Calculated properties

r²SCAN predicts that rhombohedral NiPd<sub>2</sub>Pt<sub>2</sub> (space group #166) has a number of electrons in occupied 3d states per Ni atom of 8.6, a Ni 3d-band center vs. E<sub>F</sub> (occupied states) of -2.40 eV, a number of electrons in occupied 4d states per Pd atom of 9.3, a Pd 4d-band center vs. E<sub>F</sub> (occupied states) of -2.51 eV, a number of electrons in occupied 5d states per Pt atom of 9.0 and a Pt 5d-band center vs. E<sub>F</sub> (occupied states) of -3.54 eV.
r²SCAN+rVV10 gives monoclinic TlCaPS<sub>4</sub> (space group #11) a number of electrons in occupied 6s states per Tl atom of 1.9, an occupied Tl 6s band centre relative to the VBM of -3.61 eV, a number of electrons in occupied 6p states per Tl atom of 0.9, a number of electrons in occupied 3p states per P atom of 2.8, a number of electrons in occupied 3p states per S atom of 4.7 and an occupied S 3p band centre relative to the VBM of -2.01 eV.
r²SCAN gives monoclinic Tl<sub>3</sub>CeRh<sub>2</sub>S<sub>6</sub> (space group #12) a NN Rh–S separation of 2.40 Å, a NN Ce–S separation of 2.72 Å and a NN Tl–S separation of 3.14 Å.
r²SCAN predicts that orthorhombic Na<sub>2</sub>InF<sub>5</sub> (space group #63) has a ΔE(VB1–VB2) of 0.06 eV.